Simulation summary

compound & symmetry & case & theory & result \\
\hline
Mg2SnSe4 & I-42m & on the lattice of Mg2GeSe4 & DD-r2SCANH & theoretical E_gap 3.3 eV \\
RbCuAg2TeSe & Cm & - & DFT-HSE06 & density 4.609 g/cm3; mean nearest-neighbor separation 2.623 Å; unit-cell parameter a 9.811 Å; cell parameter along the b axis 6.026 Å; lattice constant c 6.967 Å; cell angle beta (conventional cell) 91.68 ° \\
LaTiAs & #129 & - & DFT-r2SCAN & N(E) within ~0.2 eV of EF 0.886 states/eV per atom; Drude ħω_p (rms average over x, y and z) 2.739 eV; basal-plane Drude plasma energy ħω_p 3.017 eV; free-carrier plasma energy in the c direction 2.074 eV; direction-averaged ρλ 22.23 10⁻¹⁶ Ω m²; ρλ perpendicular to the c-axis 18.59 10⁻¹⁶ Ω m² \\
MgZn2S2Te & #44 & - & DFT-r2SCAN & distance from sulfur to the furthest atom in its first coordination sphere 2.454 Å \\
KNaCu2Se2 & #164 & (0001)-plane biaxial strain: -2% & DFT-PBEsol & volume per atom 21 A^3/atom \\
MgZnSSe & #25 & at 0.5 GPa & DFT-r2SCAN & lattice thermal conductivity (κxx + κyy + κzz)/3 at 300 K 16.00 W/m-K; isotropic average of the lattice thermal conductivity tensor at 300 K in the absence of isotopic disorder 16.96 W/m-K \\
Rb5AgO2Te & #123 & - & DFT-PBEsol & B0 22 GPa \\
In2GaN3 & #156 & - & DFT-PBEsol & volume per atom 14 A^3/atom \\